| Crystal | Symmetry | System | Functional | Remark | Result |
|---|---|---|---|---|---|
| the Cu vacancy on Al/Cu-terminated C2/m CuAl(20-1) | - | top atoms shifted to the lowest form found in the cut's own cell, cell with β = 125° | PBEsol + transition-state theory with r²SCAN vibrations | the same calculation in r2SCAN missed its lab check on pure metals' adatoms; this form of the face wouldn't be stable in equilibrium | log10 of the [01̄0]-direction defect diffusion coefficient in cm²/s at 300 °C -8.9 |
| ScSi | Cmcm | Si vacancy | PBEsol + transition-state theory with r²SCAN vibrations | the same calculation in r2SCAN missed its lab check on diffusion in compounds | log10 of the defect diffusion coefficient along the c axis in cm²/s at 300 °C -7.4 |
| Pt₂Si (diplatinum silicide) | I4/mmm | V_Pt-V_Si divacancy | PBEsol + transition-state theory with r²SCAN vibrations | the same calculation in r2SCAN missed its lab check on diffusion in compounds | log10 of the defect diffusivity in the basal plane in cm²/s at 300 °C -11.2 |
| ZrSi₂ (zirconium disilicide) | Cmcm | Zr_Si-V_Si pair | r²SCAN + transition-state theory with r²SCAN vibrations | this method missed its lab check on diffusion in compounds | log10 of the defect diffusion coefficient along the c axis in cm²/s at 300 °C -19.4 |
| IrSi (iridium monosilicide) | Pnma | Si vacancy (VSi) | PBEsol + transition-state theory with r²SCAN vibrations | the same calculation in r2SCAN missed its lab check on diffusion in compounds; the perfect crystal would probably distort at 0 K; a lower path may exist; the crystal distorts easily, so it may depend on the cell; an unusually small prefactor, for which the harmonic approximation is untested | log10(D_defect,a / cm² s⁻¹) at 300 °C -16.8 |
| PdSi (palladium monosilicide) | Pnma | Pd vacancy (VPd) | PBEsol + transition-state theory with r²SCAN vibrations | the same calculation in r2SCAN missed its lab check on diffusion in compounds | log₁₀ of the defect's own diffusivity parallel to b (cm²/s, not multiplied by defect concentration) at 300 °C -15.6 |
| HfSi₂ (hafnium disilicide) | Cmcm | Hf vacancy (VHf) | PBEsol + transition-state theory with r²SCAN vibrations | the same calculation in r2SCAN missed its lab check on diffusion in compounds; a lower path may exist | log₁₀ of the defect's own diffusivity parallel to b (cm²/s, not multiplied by defect concentration) at 300 °C -54.5 |
| Cu₃Al | Pmmn | Al vacancy (VAl), with the a axis shorter than b | r²SCAN + transition-state theory with r²SCAN vibrations | this method missed its lab check on diffusion in compounds; its lowest form is Cu vacancy plus Cu on Al's site | log10(D_defect,a / cm² s⁻¹) at 300 °C -12.4 |
| Al₃Ti (titanium trialuminide) | I4/mmm | Al_Ti-V_Ti pair, D022 structure | RPBE + transition-state theory with r²SCAN vibrations | the same calculation in r2SCAN missed its lab check on diffusion in compounds | log10 of the defect diffusion coefficient along the c axis in cm²/s at 300 °C -34.7 |
| Ti5Si3 | P63/mcm | Ti on Si's site paired with one Si vacancy | PBEsol + transition-state theory with r²SCAN vibrations | the same calculation in r2SCAN missed its lab check on diffusion in compounds | log10 of the defect diffusion coefficient along the c axis in cm²/s at 300 °C -21.3 |
| Ir_ad on fcc Ir(100) | - | ideal cut | PBEsol + transition-state theory with r²SCAN vibrations | the same calculation in r2SCAN missed its lab check | log10 D_defect (cm²/s) at 300 °C -9.0; log10 of the surface diffusivity δD_s in cm³/s at 100 °C -32.2; log10 of the surface diffusivity δD_s in cm³/s at 300 °C -24.3; log10 of the surface diffusivity δD_s in cm³/s at 400 °C -22.2 |
| adsorbed Al atom on Al-terminated Ru₂Al₃(001) (Os₂Al₃ structure) | - | ideal cut, lowest-energy termination | RPBE + transition-state theory with r²SCAN vibrations | the same calculation in r2SCAN missed its lab check on pure metals' adatoms; uses lower magnetic states in which it wasn't relaxed | log10 D_defect (cm²/s) at 300 °C -4.8; lg(δD) for surface mass transport, δD in cm³/s, T = 100 °C, stoichiometric crystal -35.7; lg(δD) for surface mass transport, δD in cm³/s, T = 300 °C, stoichiometric crystal -26.5; lg(δD) for surface mass transport, δD in cm³/s, T = 400 °C, stoichiometric crystal -23.9 |
| ZrAl | Cmcm | interstitial Zr (Zrᵢ) | RPBE + transition-state theory with r²SCAN vibrations | the same calculation in r2SCAN missed its lab check on diffusion in compounds; its lowest form is Zr on Al's site plus Al interstitial | log₁₀ of the defect's own diffusivity parallel to b (cm²/s, not multiplied by defect concentration) at 300 °C -12.9 |
| Al vacancy on Al/Ta-terminated D022 Al3Ta(112) | - | ideal cut | PBEsol + transition-state theory with r²SCAN vibrations | the same calculation in r2SCAN missed its lab check on pure metals' adatoms; its lowest form is Ta vacancy plus Ta on Al's site | log10 of the defect diffusivity perpendicular to [111̄] in cm²/s at 300 °C -17.2; log10 of the surface-layer thickness–diffusivity product for mass transport (δD, cm^3 s^-1), 100 °C, across [111̄], at exact stoichiometry -48.7; log10 of the surface-layer thickness–diffusivity product for mass transport (δD, cm^3 s^-1), 300 °C, across [111̄], at exact stoichiometry -34.8; log10 of the surface-layer thickness–diffusivity product for mass transport (δD, cm^3 s^-1), 400 °C, across [111̄], at exact stoichiometry -30.9 |
| TiSi (titanium monosilicide) | Pnma | Ti vacancy (VTi) | r²SCAN + transition-state theory with r²SCAN vibrations | this method missed its lab check on diffusion in compounds | log10 of the defect diffusion coefficient along the c axis in cm²/s at 300 °C -31.5 |
| Al monovacancy on the mixed Al–Li termination of L1_2-ordered Al₃Li(111) | - | top atoms shifted to the lowest form found in the cut's own cell | r²SCAN + transition-state theory with r²SCAN vibrations | this method missed its lab check on pure metals' adatoms; its lowest form is Al vacancy plus Li on Al's site plus Al on Li's site; a lower form of the defect may exist; this form of the face wouldn't be stable in equilibrium | log10 of the defect diffusivity perpendicular to [101̄] in cm²/s at 300 °C -7.9; log10 of the surface-layer thickness–diffusivity product for mass transport (δD, cm^3 s^-1), 100 °C, across [101̄], at exact stoichiometry -22.5; log10 of the surface-layer thickness–diffusivity product for mass transport (δD, cm^3 s^-1), 300 °C, across [101̄], at exact stoichiometry -18.0; log10 of the surface-layer thickness–diffusivity product for mass transport (δD, cm^3 s^-1), 400 °C, across [101̄], at exact stoichiometry -16.8 |
| Si adatom on Ni/Si-terminated fluorite NiSi2(110) | - | ideal cut | PBEsol + transition-state theory with r²SCAN vibrations | the same calculation in r2SCAN missed its lab check on pure metals' adatoms; this ideal face wouldn't be stable in equilibrium | log10 of the [1̄10]-direction defect diffusion coefficient in cm²/s at 300 °C -7.5 |
| Al vacancy on Al/Au-terminated fluorite AuAl2(110) | - | ideal cut | PBEsol + transition-state theory with r²SCAN vibrations | the same calculation in r2SCAN missed its lab check on pure metals' adatoms; this ideal face wouldn't be stable in equilibrium | log10 of the defect diffusivity perpendicular to [1̄10] in cm²/s at 300 °C -6.3; log10 of the surface-layer thickness–diffusivity product for mass transport (δD, cm^3 s^-1), 100 °C, across [1̄10], at exact stoichiometry -27.2; log10 of the surface-layer thickness–diffusivity product for mass transport (δD, cm^3 s^-1), 300 °C, across [1̄10], at exact stoichiometry -21.3; log10 of the surface-layer thickness–diffusivity product for mass transport (δD, cm^3 s^-1), 400 °C, across [1̄10], at exact stoichiometry -19.6 |
| Os₂Al₃ | I4/mmm | Os vacancy (VOs) | r²SCAN + transition-state theory with r²SCAN vibrations | this method missed its lab check on diffusion in compounds; a lower path may exist; uses lower magnetic states in which it wasn't relaxed | log10 of the defect diffusivity in the basal plane in cm²/s at 300 °C -25.6 |
| NiSi | Pnma | Si vacancy | PBEsol + transition-state theory with r²SCAN vibrations | the same calculation in r2SCAN missed its lab check on diffusion in compounds | log₁₀ of the defect's own diffusivity parallel to b (cm²/s, not multiplied by defect concentration) at 300 °C -10.6 |
| Rh2Si | Pnma | Rh vacancy | RPBE + transition-state theory with r²SCAN vibrations | the same calculation in r2SCAN missed its lab check on diffusion in compounds | log10 of the defect diffusion coefficient along the c axis in cm²/s at 300 °C -13.4 |
| Al₆Re | Cmcm | Al vacancy (VAl) | r²SCAN + transition-state theory with r²SCAN vibrations | this method missed its lab check on diffusion in compounds | log10 of the defect diffusion coefficient along the c axis in cm²/s at 300 °C -6.2 |
| vacant Ta site on the Si–Ta-terminated (112̄0) surface of TaSi₂ in the C40 structure | - | ideal cut, lowest-energy termination | RPBE + transition-state theory with r²SCAN vibrations | the same calculation in r2SCAN missed its lab check on pure metals' adatoms; a lower path may exist; a lower form of the defect may exist; may not be converged with the cell's size; this ideal face wouldn't be stable in equilibrium | log10 of the defect diffusivity perpendicular to [001] in cm²/s at 300 °C -20.7 |
| CuAl₂ (copper dialuminide) | I4/mcm | Al vacancy (VAl) | RPBE + transition-state theory with r²SCAN vibrations | the same calculation in r2SCAN missed its lab check on diffusion in compounds | log10 of the defect diffusivity in the basal plane in cm²/s at 300 °C -6.9 |